First-principles data

formula & symmetry & system & theory & remark & result \\
\hline
PtGe & P3m1 & - & vdW-DF3-opt1 & - & electronic density of states near the Fermi level (within about 0.2 eV) 0.532 states/eV per atom \\
Hf2V3Pt & R-3m & uniaxial [0001] strain of -0.75% & HSEsol+SOC & - & electronic density of states near the Fermi level (within about 0.2 eV) 0.619 states/eV per atom; E_strain 0.788 meV per atom; uniaxial normal stress (compression negative) -1.988 GPa \\
VGe2 & I4/mmm & sheared by +1.8% between the [001] and [110] axes & r2SCAN & - & electronic density of states near the Fermi level (within about 0.2 eV) 0.409 states/eV per atom; average electron speed at the Fermi level 5.170 10⁵ m/s; E_strain 2.264 meV per atom; shear stress 2.769 GPa \\
Nb4AlSnC2 & P-6m2 & - & PBEsol & - & electronic density of states near the Fermi level (within about 0.2 eV) 0.439 states/eV per atom; Hill shear modulus 104.0 GPa; isotropic Young's modulus in the Voigt–Reuss–Hill (VRH) scheme 260.3 GPa; elastic stiffness coefficient c11 300.6 GPa; elastic stiffness coefficient c12 94.93 GPa; elastic stiffness coefficient c13 125.7 GPa \\
MoPdNi2Ge2 & P4mm & under uniaxial strain of -1.5% in the [001] direction, other dimensions fixed & AM05 & - & electronic density of states near the Fermi level (within about 0.2 eV) 0.834 states/eV per atom \\
ZrCuAl2 & Cmcm & - & r2SCAN & - & electronic density of states near the Fermi level (within about 0.2 eV) 0.641 states/eV per atom \\
TiW2Co & Imm2 & - & WC & - & electronic density of states near the Fermi level (within about 0.2 eV) 0.977 states/eV per atom; average electron speed at the Fermi level 2.837 10⁵ m/s; spin polarization P close to the Fermi level -3.70 %; largest on-site spin moment 1.171 μB \\
TiCr2CN2 & P3m1 & - & BEEF-vdW & doubtful: the cells may be in different spin or electronic states, so their differences needn't come from the stated change & electronic density of states near the Fermi level (within about 0.2 eV) 0.489 states/eV per atom \\
FeOsRhGe & F-43m & - & LDA (VWN) & - & electronic density of states near the Fermi level (within about 0.2 eV) 0.972 states/eV per atom; average electron speed at the Fermi level 2.374 10⁵ m/s; spin polarization P close to the Fermi level -42.58 %; largest on-site spin moment 2.827 μB \\
ZrV5Ga2N2 & Amm2 & - & WC & - & electronic density of states near the Fermi level (within about 0.2 eV) 0.800 states/eV per atom \\
Sn5C3Ge2 & I-4m2 & - & HSE06 & - & electronic density of states near the Fermi level (within about 0.2 eV) 0.055 states/eV per atom \\
HfRh2Pt & P4/mmm & - & HSE12 & - & electronic density of states near the Fermi level (within about 0.2 eV) 0.360 states/eV per atom; average electron speed at the Fermi level 6.885 10⁵ m/s \\
Zr2SSe2Te & Cm & -0.5% uniaxial strain along [010] & r2SCAN+D3(BJ) & - & electronic density of states near the Fermi level (within about 0.2 eV) 0.059 states/eV per atom; E_strain 0.232 meV per atom; uniaxial normal stress (compression negative) -0.494 GPa \\
VMoSi3Ge & Cm & +1.5% biaxial strain in the (100) plane & r2SCAN+SOC & - & electronic density of states near the Fermi level (within about 0.2 eV) 0.347 states/eV per atom; E_strain 7.560 meV per atom; mean in-plane normal stress in the tension-positive convention 5.869 GPa \\
La2Ag3NiAl2 & P3m1 & - & PBEsol & - & electronic density of states near the Fermi level (within about 0.2 eV) 0.743 states/eV per atom; Hill shear modulus 26.98 GPa; isotropic Young's modulus in the Voigt–Reuss–Hill (VRH) scheme 72.36 GPa; elastic stiffness coefficient c11 131.2 GPa; elastic stiffness coefficient c12 66.78 GPa; elastic stiffness coefficient c13 57.54 GPa \\
Y2Sc2Se3S & Pm & - & r2SCAN & - & electronic density of states near the Fermi level (within about 0.2 eV) 0.229 states/eV per atom \\
Rb2CdF6 & Fm-3m & - & PBEsol & doubtful: a missing or small moment may come from starting with too little spin, or none & electronic density of states near the Fermi level (within about 0.2 eV) 0.988 states/eV per atom \\
hexagonal close-packed Zr & - & sheared by +4.5% between the [11-20] and [0001] axes & optB88-vdW & - & electronic density of states near the Fermi level (within about 0.2 eV) 1.128 states/eV per atom; average electron speed at the Fermi level 2.950 10⁵ m/s; direction-averaged Drude plasma frequency 3.967 eV; ρ × λ (directional average) 13.42 10⁻¹⁶ Ω m² \\
ScCu2Zn & Fm-3m & - & PBEsol & - & electronic density of states near the Fermi level (within about 0.2 eV) 0.599 states/eV per atom; average electron speed at the Fermi level 4.972 10⁵ m/s; direction-averaged Drude plasma frequency 5.553 eV; ρ × λ (directional average) 8.885 10⁻¹⁶ Ω m² \\
LaRh2B2N & I4/mmm & - & HSE06 & - & electronic density of states near the Fermi level (within about 0.2 eV) 0.126 states/eV per atom \\
NiAs-type PdTe & - & - & r2SCAN+D3(BJ)-ATM & - & electronic density of states near the Fermi level (within about 0.2 eV) 0.508 states/eV per atom; average electron speed at the Fermi level 5.830 10⁵ m/s; direction-averaged Drude plasma frequency 5.649 eV; free-carrier plasma energy in the ab plane 5.102 eV; intraband plasma frequency ωp (E ∥ c) 6.611 eV; ρ × λ (directional average) 10.18 10⁻¹⁶ Ω m² \\
ReNi2 & Cmcm & - & HISS & - & electronic density of states near the Fermi level (within about 0.2 eV) 0.339 states/eV per atom \\
Ta2TiWC2 & P3m1 & - & PBEsol & - & electronic density of states near the Fermi level (within about 0.2 eV) 0.238 states/eV per atom; direction-averaged Drude plasma frequency 1.786 eV; free-carrier plasma energy in the ab plane 1.959 eV; intraband plasma frequency ωp (E ∥ c) 1.376 eV; ρ × λ (directional average) 47.12 10⁻¹⁶ Ω m²; in-plane ρλ product 40.26 10⁻¹⁶ Ω m² \\
Ni2SnSb & P-6m2 & - & LAK & - & electronic density of states near the Fermi level (within about 0.2 eV) 0.503 states/eV per atom; average electron speed at the Fermi level 6.476 10⁵ m/s \\
V2Al3 & C2/m & uniaxial [001] strain of +2% & MN15-L & - & electronic density of states near the Fermi level (within about 0.2 eV) 0.336 states/eV per atom \\
Ba2Bi3 & Immm & +2% equibiaxial strain in (001), other strain components zero & r2SCAN+D3(BJ) & - & electronic density of states near the Fermi level (within about 0.2 eV) 0.456 states/eV per atom; E_strain 8.576 meV per atom; mean in-plane normal stress in the tension-positive convention 1.713 GPa \\
La2Zn3InAl4 & Amm2 & - & r2SCAN & - & electronic density of states near the Fermi level (within about 0.2 eV) 0.236 states/eV per atom; Hill shear modulus 41.29 GPa; isotropic Young's modulus in the Voigt–Reuss–Hill (VRH) scheme 104.8 GPa; Poisson's ratio (Voigt–Reuss–Hill average) 0.269; aggregate compressional wave velocity VP 4.841 km/s; S-wave velocity of the polycrystalline material 2.723 km/s \\
TiGe2 & I4/mmm & lattice parameters set to WGe2 values & rSCAN & - & electronic density of states near the Fermi level (within about 0.2 eV) 0.811 states/eV per atom; average electron speed at the Fermi level 4.679 10⁵ m/s \\
Cu3Ir4Sn2 & P-3m1 & - & HISS & - & electronic density of states near the Fermi level (within about 0.2 eV) 0.380 states/eV per atom \\
Zr2VAuN & P4/mmm & - & WC & - & electronic density of states near the Fermi level (within about 0.2 eV) 0.764 states/eV per atom \\
In4BSb5 & Imm2 & - & PBEsol & - & electronic density of states near the Fermi level (within about 0.2 eV) 0.062 states/eV per atom; Hill shear modulus 24.05 GPa; isotropic Young's modulus in the Voigt–Reuss–Hill (VRH) scheme 61.83 GPa; Poisson's ratio (Voigt–Reuss–Hill average) 0.285; Vickers hardness predicted by an empirical model 3.632 GPa; aggregate compressional wave velocity VP 3.697 km/s \\
La2IrPd & Amm2 & - & PBEsol & - & electronic density of states near the Fermi level (within about 0.2 eV) 0.545 states/eV per atom; average electron speed at the Fermi level 5.403 10⁵ m/s; Hill shear modulus 23.25 GPa; isotropic Young's modulus in the Voigt–Reuss–Hill (VRH) scheme 64.24 GPa; direction-averaged Drude plasma frequency 4.482 eV; ρ × λ (directional average) 14.52 10⁻¹⁶ Ω m² \\